HSE06 gives Mg2Cd4SeSTe4 in C2 (remark: doubtful: it includes the strain energy of another functional's geometry) a ΔH_mix relative to MgCd₂SeTe₂ (C2) and MgCd₂STe₂ (C2) of -0.266 meV atom⁻¹.